First-principles data

adsorbate-free Ir (111) facet, surface Ir atom (bonded to 9 Ir, and to O of the adsorbate; 0.1 Å above the adsorbate-free surface's top heavy atom; one of 3 alike) beside the adsorbed product of the step OMe* → O* + CH3* (earlier: OMe is adsorbed alone), adsorbed at a surface density of 0.98 × 10¹⁴ per cm² / r2SCAN+rVV10 (remark: the product may have lower forms) / shortest Ir–Ir bond length: 2.67 Å / length of the longest iridium–iridium bond: 2.78 Å / d(Ir–O_ads): 2.04 Å